DFT results

We ran HSEsol on a sheet of WMoTeS3 (remark: doubtful) and found that its conduction band minimum below the vacuum level is 4.7 eV. We ran DFT-LDA on the (100) Al1 In2 N3 surface in Cmc2_1 (5.1 Å film) and found that its conduction band minimum below the vacuum level is 4.7 eV. We ran vdW-DF-C09 on a nanosheet of β-ZrNCl (2 layers) and found that its conduction band minimum below the vacuum level is 4.9 eV. We ran HSEsol on the (11-20) Al2 C1 O1 surface in P-6m2 (3.5 Å film) and found that its conduction band minimum below the vacuum level is 3.0 eV. We ran HSE06@PBE on a (110) thin film of In1 Sb1 (about 9 Å thick) and found that its conduction band minimum below the vacuum level is 3.7 eV. We ran r2SCAN+D3(BJ) on a nanosheet of Au1 I4 Li1 in P2_1/c (1 layer) and found that its conduction band minimum below the vacuum level is 5.4 eV. When a (100) thin film of Al5 As2 P3 (about 8 Å thick ({110} on the underlying cubic axes), with Sb for the outermost As) is calculated with DFT (PBE), the conduction band minimum below the vacuum level is 4.2 eV. When the (110) chalcopyrite CuInTe2 surface (6.5 Å film) is calculated with HSE06 hybrid DFT, the conduction band minimum below the vacuum level is 4.5 eV. When the (001) alpha-cristobalite GeO2 surface in P4_12_12 (10.8 Å film) is calculated with DFT (PBEsol), the conduction band minimum below the vacuum level is 5.9 eV. We ran HSE06@PBE on the (100) La1 O8 Si2 Ta1 surface in I-4m2 (10.3 Å film) and found that its conduction band minimum below the vacuum level is 3.2 eV. When a nanosheet of S2 Si1 in P4_2/nmc (2 layers) is calculated with DFT-LDA, the conduction band minimum below the vacuum level is 4.3 eV. When the (110) surface of 3C-SiC in F-43m (10.8 Å film, hydrogen-capped) is calculated with HSE06 hybrid DFT, the conduction band minimum below the vacuum level is 3.0 eV. We ran DFT (PBE) on the (11-20) surface of HfSiC2 in P3m1 (8.3 Å film) and found that its conduction band minimum below the vacuum level is 2.9 eV. When a nanosheet of Mo1 O6 W1 is calculated with DFT (PBE) (remark: doubtful), the conduction band minimum below the vacuum level is 8.5 eV. When the (010) Al1 As4 Ga3 surface in Cm (9.9 Å film) is calculated with r2SCAN meta-GGA, the conduction band minimum below the vacuum level is 3.8 eV. When a nanosheet of Ge1 S1 Se3 Sn1 is calculated with DFT-LDA (remark: doubtful), the conduction band minimum below the vacuum level is 5.8 eV. When the (001) orthorhombic SrH2 surface (14.4 Å film) is calculated with RPBE, the conduction band minimum below the vacuum level is 1.2 eV. When the (010) Ge1 N2 O1 Si1 surface in Cm (4.5 Å film) is calculated with HSEsol, the conduction band minimum below the vacuum level is 5.1 eV. When a (110) thin film of Ga1 Sb1 (about 11 Å thick, with Bi for the outermost Sb) is calculated with SCAN, the conduction band minimum below the vacuum level is 4.0 eV. We ran rev-vdW-DF2 on a nanosheet of Mo5 Se7 Te3 in Cm (2 layers) (remark: doubtful) and found that its conduction band minimum below the vacuum level is 4.7 eV. We ran DFT (PBEsol) on the (100) surface of HfTiO4 in I-4m2 (5.8 Å film) and found that its conduction band minimum below the vacuum level is 4.0 eV. When the (110) surface of zinc-blende SiGe in F-43m (9.9 Å film, hydrogen-capped) is calculated with optB88-vdW, the conduction band minimum below the vacuum level is 3.6 eV. We ran HSE06 hybrid DFT on a nanosheet of alpha-As (2 layers) and found that its conduction band minimum below the vacuum level is 3.9 eV. When the (001) surface of NiNbO4 in P2/c (9.9 Å film) is calculated with HSE06 hybrid DFT (remark: doubtful: this k-mesh is coarse for a metal), the conduction band minimum below the vacuum level is 6.7 eV.